Computed values

At the r2SCAN+rVV10 level, LaNbS4 in P2/c shows a formation enthalpy of -1.64 eV atom⁻¹.

According to r2SCAN, SrMgFe2 in I4/mmm has a formation enthalpy of 0.19 eV atom⁻¹.

At the r2SCAN level, Sc2ZrCo in Cmcm shows a magnetic moment per atom of 0.00 μ_B/atom.

At the r2SCAN level, Fe2Ge in Pbcm shows an atomic volume of 12.7 Å3/atom.

At the r2SCAN level, NdZr3Ta2 in P2_1/c (remark: 4f moments left out) shows a magnetic moment per atom of 0.00 μ_B/atom.

According to r2SCAN+rVV10, PbZr3O2 in Immm has an atomic volume of 16.6 Å3/atom.

At the r2SCAN level, ScZn2Ga in Cm shows an atomic volume of 16.8 Å3/atom.

According to r2SCAN+U, Y4MnN5 in C2/m has an atomic volume of 13.6 Å3/atom.

According to r2SCAN+U, the (012) NaFe2SbO6 surface in Pbcm has a surface energy γ of 1.14 J m-2.

According to r2SCAN, FeScAlVN4 in P4mm has a theoretical density of 5.12 g cm⁻³, a formation energy with respect to competing phases of 196 meV atom⁻¹, an E_coh per atom of 5.65 eV atom⁻¹ and a total density of states (TDOS) at EF of 0.20 per eV per atom.

According to r2SCAN, the (110) Be4SiN4 surface in Cm has a surface energy γ of 2.32 J m-2.

According to r2SCAN, Cu2InGaS4 in I-42m has a G-modulus of 32 GPa and a modulus of elasticity in tension of 86 GPa.

At the r2SCAN level, the (11-1) Ti5Mn8 surface in Cm shows a surface energy γ of 2.02 J m-2.

At the r2SCAN level, zinc phosphate in P-1 shows a theoretical density of 4.44 g cm⁻³. Measurements on Zn3(PO4)2 (monoclinic) find a density of 4 g/cm³ (288 K).

At the r2SCAN level, Ga7Al4As11 in P3m1 shows a computed Eg of 1.23 eV.

According to r2SCAN, BaCrMoTe4 in P-1 has a largest atom-resolved magnetic moment of 3.20 μB, a Js of 0.00 T and an energy by which FM order is favored over the best competing order of -33 meV per magnetic atom.

At the r2SCAN level, VPt3 in Pm-3m shows a largest atom-resolved magnetic moment of 1.69 μB, a Js of 0.27 T, an abs((N_↑ − N_↓)/(N_↑ + N_↓)) at EF of 62 % and an energy by which FM order is favored over the best competing order of 41 meV per magnetic atom. Experimentally, it has a saturation moment per atom of 0.0253 μB (Cu3Au type, atomically ordered). Experimentally, VPt3 (phase not stated) has an ordered moment of 1 μB (for V, 1.7 K, atomically ordered).

According to r2SCAN, BiAuO2 in P2_1/m has an atomic volume of 17.5 Å3/atom.

According to r2SCAN, Cr3ZnN in P-4m2 has a G-modulus of 81 GPa and a modulus of elasticity in tension of 202 GPa.

According to HSE06, Li2La2Ge3 in Cmcm has a computed Eg of 0.00 eV.

At the r2SCAN, harmonic level, zinc thiogallate in Fd-3m shows a r2SCAN frequency of the lowest optical mode at Γ (negative values denote imaginary frequencies) of 75 1/cm, a frequency of the top phonon branch at Γ at the r2SCAN level, ignoring LO-TO splitting of 397 1/cm, a lowest r2SCAN vibrational frequency among modes that double the unit cell (negative for an imaginary mode) of 58 1/cm, a r2SCAN imaginary soft-mode frequency (most negative value, 0 if none) of 0 1/cm, a highest r2SCAN phonon frequency of 397 1/cm and a mode-averaged phonon frequency ω_avg from the r2SCAN meta-GGA of 215 1/cm.

At the r2SCAN level, iron diboride in I4_1/amd shows a formation enthalpy of 0.02 eV atom⁻¹.

At the r2SCAN level, CuZnGaS3 in C222_1 shows a compression modulus of 83 GPa.

At the r2SCAN+U level, Mo3O5 in P2_1/c shows a magnetic moment per atom of 0.25 μ_B/atom.